Calculated properties

orthorhombic Ag3BiSe4 (Fmm2)
functional: HSE06
calculated energy gap: 0.0 eV

Sn3HgZn3S7 (R3m)
functional: HSE06
crystallographic density Dx: 4.382 g/cc
average nearest-neighbour interatomic distance: 2.477 angstrom
length of lattice vector a: 3.913 angstrom
c lattice constant: 83.78 angstrom
avg. NN distance at the Sn site (4 neighbors): 2.878 angstrom

monoclinic Ti2Ta2Nb2C3 (C2/m)
functional: PBEsol
mean atomic volume: 13 Å3/atom

CdI2-type silicon disulfide (P-3m1), under +2.25% shear between [0001] and [1-100]
functional: HSE06+D3
calculated direct gap Eg,dir: 2.881 eV
strain energy: 0.169 meV per atom
tangential stress: 0.123 GPa